Formula & Space group & Case & Theory & Result \\
\hline
rhombohedral ZnP$_2$N$_4$ & #148 & (10$\bar{1}$1) slab, top layer ZnN$_3$, then PN & r²SCAN & change in distance of the outermost Zn atoms from the slab midplane on relaxation -0.75 Å \\
M'-YTaO4 & P2/c & (11-1) surface, ending in O over 2 O & r²SCAN & change in distance of the outermost O atoms from the slab midplane on relaxation 0.09 Å \\
CsCl-type ThTe & - & (110) slab, top layer ThTe, then ThTe & r²SCAN+rVV10 & change in distance of the outermost Te atoms from the slab midplane on relaxation 0.09 Å; change in distance of the outermost Th atoms from the slab midplane on relaxation -0.17 Å \\
monoclinic Bi$_2$AuAgBa & #11 & (010) slab, top layer Bi2AuAgBa, then Bi2AuAgBa & r²SCAN+rVV10 & change in distance of the outermost Ba atoms from the slab midplane on relaxation -0.17 Å; change in distance of the outermost Ag atoms from the slab midplane on relaxation -0.01 Å; change in distance of the outermost Au atoms from the slab midplane on relaxation -0.28 Å; change in distance of the outermost Bi atoms from the slab midplane on relaxation 0.23 Å \\